compound; symmetry; theory; remark; formation energy from the elements [eV per atom]; measured
Ni2Mo3; C2/m; PET-OMat-S (machine-learned potential); -; 0.00; -
SnSi2CGe2; Cm; DFT (r2SCAN); -; 0.35; -
Li8Se3S; Pm-3m; DFT-PBE; -; -1.29; -
SnO2; I4/m; PBEsol+D3(BJ); doubtful: it includes the strain energy of another functional's geometry; -1.60; SnO2 (rutile, P42/mnm): formation enthalpy -138.8 kcal/mol
Sc2O3; P-3m1; DFT (LDA); doubtful: it includes the strain energy of another functional's geometry; -3.85; Sc2O3 (Ia-3): formation enthalpy -1906.7 kJ/mol (298 K)
MoWGeSi3; Cm; PET-MAD-S 1.6 (machine-learned potential); -; -0.27; -
Hf3Nb2C2N3; Imm2; PET-OMat-S (machine-learned potential); -; -1.23; -
Ru2TaTi; P4/mmm; DFT (r2SCAN); -; -0.61; -
Mg2Zn2SiGeO8; Imm2; DFT (LDA); doubtful: it includes the strain energy of another functional's geometry; -2.38; -
Zr2W3Si4; C2/m; MACE-MPA-0 (machine-learned potential); -; -0.02; -
GaIn3TeSe3; P3m1; PBE+D3(BJ); -; -0.43; -
YGa2AlN4; Cmm2; BLYP; -; -1.03; -